DFT results

formula	case	theory	remark	Arrhenius activation energy of molecular desorption (250 °C) [eV]	log10 of the rate constant of molecular desorption in s⁻¹ (150 °C)	log10 of the rate constant of molecular desorption in s⁻¹ (250 °C)	log10 of the rate constant of molecular desorption in s⁻¹ (350 °C)	log10 of the rate constant of molecular desorption in s⁻¹ (450 °C)
amorphous SiO2 surface bearing 4.1 OH groups per nm²	NH3 adsorbed on a full inhibitor layer of acetic acid (bound by AcOH + OH* → C2H3O2* + H2O; 3.4 per nm²), 1.45 nm² surface unit cell	transition-state theory on rev-vdW-DF2//r2SCAN+rVV10	r2SCAN+rVV10 missed its lab check on layers' densities and losses; one patch of a glass that a learned potential made; the slab has a lower form	0.40	10.8	11.7	12.3	12.7